With r2SCAN+rVV10, we obtain for Ni2SnBr6 [P-31c] a shear modulus of 6 GPa and an elastic modulus (E) of 16 GPa.